DFT results

## HfIrCoIn in F-43m, (110) surface, 9.0 Å film
SevenNet-l3i5 (machine-learned potential) results
E$_{surf}$: 1.17 J/m2

## hexagonal SrIrZn$_{2}$ in P6$_{3}$/mmc, #194
r2SCAN+D3(BJ) results
remark: doubtful: it includes the strain energy of another functional's geometry
ΔH$_{f}$: -0.31 eV atom⁻¹

## B11 TiAu in P4/nmm, #129, As substituting for Au (As$_{Au}$), substitution level 1/16
TM results
remark: doubtful: it includes the strain energy of another functional's geometry
substitutional energy: -0.11 eV

## tetragonal Fe$_{4}$Pd$_{4}$Ni(001) surface in I4/mmm, #139, 5.4 Å thin film
hybrid DFT (HSE06) results
largest single-site spin moment (m$_{max}$): 3.444 μB

## GaVO4 in Cmcm, (110) surface, 9.2 Å film
hybrid DFT (HSE06) results
computed band gap: 1.81 eV

## hexagonal titanium diselenide in P6$_{3}$/mmc, #194, two-dimensional (2D) nanosheet, 1 layer thick
r2SCAN+rVV10 results
remark: doubtful: it includes the strain energy of another functional's geometry
ΔH$_{f}$: -1.23 eV atom⁻¹

## cadmium bromide, Zn substituting for Cd (Zn$_{Cd}$) in a sheet, substitution level 1/12
DFT (r2SCAN) results
valence band maximum below the vacuum level: 7.61 eV

## trigonal Zr$_{6}$C$_{2}$N in P-31m, #162, Ti substituting for Zr (Ti$_{Zr}$), substitution level 1/18
DFT (r2SCAN) results
remark: doubtful: the cells may differ in a second way, such as a distortion that only some of them made, so their differences needn't come from the stated change
substitutional energy: 0.15 eV

## CsCrTe2 in R-3m, (11-20) surface, 6.2 Å film
DFT (PBEsol) results
E$_{vac}$ − E$_{F}$: 3.22 eV

## trigonal MgCd$_{5}$S$_{4}$Te$_{2}$ in P3m1, #156, Sb substituting for Te (Sb$_{Te}$) (next to 4 Cd), substitution level 1/8
DFT (PBEsol) results
remark: doubtful: the moment doesn't fit the electron count, so bands are partly filled on this k-mesh
cell spin magnetic moment: 0.584 μB
largest single-site spin moment (m$_{max}$): 0.153 μB

## Pd₃SeSTe₄ in Cm, #8
vdW-DF2 results
mean density of states in a window of roughly ±0.4 eV centred on E$_{F}$: 0.565 states/eV per atom

## Sb$_{6}$SeTe$_{8}$, neutral Te vacancy (V$_{Te}$) (site 2 of 4) in a sheet, 30-atom simulation cell
hybrid DFT (HSE06) results
electron affinity χ: 4.18 eV

## Zr5In in P-62m
DFT (PBEsol) results
mean density of states in a window of roughly ±0.4 eV centred on E$_{F}$: 1.034 states/eV per atom

## GaSn2Sb in I-42d, Pb substituting for Ga, 1 in 8
rev-vdW-DF2 results
mean density of states in a window of roughly ±0.4 eV centred on E$_{F}$: 0.190 states/eV per atom

## Sc6NbO12 in R-3, neutral H interstitial, 38-atom cell, from the pure elements
TM results
remark: doubtful: it includes the strain energy of another functional's geometry
energy of formation: -1.89 eV

## tetragonal Pd$_{2}$Zn$_{5}$ in P4/mbm, #127
DFT (PBEsol) results
ΔH$_{f}$: -0.32 eV atom⁻¹

## monoclinic Ni$_{4}$Au$_{3}$In$_{2}$ in C2/m, #12
DFT (PBEsol) results
mean density of states in a window of roughly ±0.4 eV centred on E$_{F}$: 0.674 states/eV per atom
highest Γ-point phonon frequency of the simulation cell: 213.7 cm-1

## trigonal Ni$_{2}$In$_{3}$(11-20) surface in P-3m1, #164, 8.7 Å thin film
hybrid DFT (HSE06) results
mean density of states in a window of roughly ±0.2 eV centred on E$_{F}$: 0.355 states/eV per atom

## cubic Rb$_{2}$TaCl$_{6}$(111) surface in Fm-3m, #225, 11.5 Å thin film
DFT (PBEsol) results
mean density of states in a window of roughly ±0.2 eV centred on E$_{F}$: 1.075 states/eV per atom

## orthorhombic IrCo(010) surface in Pnma, #62, 8.4 Å thin film
PET-OMat-S (machine-learned potential) results
E$_{surf}$: 2.10 J/m2

## B2 PdIn, Lu substituting for In (Lu$_{In}$), substitution level 1/16
hybrid DFT (HSE06) results
mean density of states in a window of roughly ±0.4 eV centred on E$_{F}$: 0.281 states/eV per atom

## orthorhombic Ca$_{2}$Ag$_{4}$Al$_{5}$ in Fmmm, #69
DFT (r2SCAN) results
a: 5.468 Å
unit-cell edge length b: 9.456 Å
c: 17.24 Å

## cubic Ti$_{2}$Ni in Fd-3m, #227, As substituting for Ni (As$_{Ni}$), substitution level 1/8
MACE-MPA-0 (machine-learned potential) results
substitutional energy: -1.14 eV

## orthorhombic Cd$_{2}$HgTe$_{3}$(010) surface in Imm2, #44, 13.8 Å thin film
r2SCAN+D3(BJ)-ATM results
electron affinity χ: 4.10 eV